Compound; Symmetry; Theory; Result
monoclinic TiFePt3; C2/c; DFT-r2SCAN; "average Bader volume of Ti 8.9 Å³; average Bader volume of Fe 10.6 Å³; average Bader volume of Pt 18.1 Å³"
Ca5BC4Cl3; Cmcm; DFT-r2SCAN; "average Bader volume of Ca 13.6 Å³; average Bader volume of B 5.7 Å³; average Bader volume of C 21.3 Å³; average Bader volume of Cl 30.6 Å³"